DFT results

r2SCAN predicts that ordered Mg0.25Cd0.25Zn0.25Hg0.25Se (Pmm2) (m/n superlattice, m = 1, n = 1) has a V/N of 26.8 Å^3/atom.

WC gives SnS2 (I-42d) a V/N of 27.5 Å^3/atom.

PBEsol gives Fe2PtNi3 (P4/mmm) a V/N of 11.6 Å^3/atom.

PBEsol gives CuPt-ordered AlGaAs2 (R3m) a V/N of 23.0 Å^3/atom.

r2SCAN gives La2AuZnSiGe (P-6m2) (m/n superlattice, m = 1, n = 1) a V/N of 23.4 Å^3/atom.

WC gives Sr4RhAu (P4/mmm) (m/n superlattice, m = 1, n = 1) a V/N of 32.2 Å^3/atom.

MACE-MPA-0 (machine-learned potential) gives NbWIr6 (P-6m2) (m/n superlattice, m = 1, n = 1) a V/N of 14.9 Å^3/atom.

rigid-ion Morse (force field) predicts that TiGeO4 (Cmmm) (1 + 1 superlattice) has a V/N of 9.9 Å^3/atom.

vdW-DF gives Rb2Pb2AsBi (P3m1) a V/N of 42.5 Å^3/atom.

HSE06 predicts that TiCrMn (I4mm) has a V/N of 12.3 Å^3/atom.

PBEsol gives Sr2CaMgPb2 (P2_1/c) (m/n superlattice, m = 2, n = 2) a V/N of 32.2 Å^3/atom.

PBEsol predicts that Cs2PdSb2 (Cmcm) has a V/N of 37.9 Å^3/atom.

PBEsol predicts that TaMnO2F4 (P4/mmm) (m/n superlattice, m = 2, n = 2) (remark: not the ground state) has a V/N of 14.7 Å^3/atom.

SevenNet-0 (machine-learned potential) gives LiLuPdSi (F-43m) a V/N of 16.1 Å^3/atom.

PBEsol gives ordered ScTe0.5Se0.5 (R3m) a V/N of 21.8 Å^3/atom.

PET-OMat-S (machine-learned potential) gives Co2Ni3Pt3Al4 (Pc) (m/n superlattice, m = 2, n = 2) a V/N of 13.1 Å^3/atom.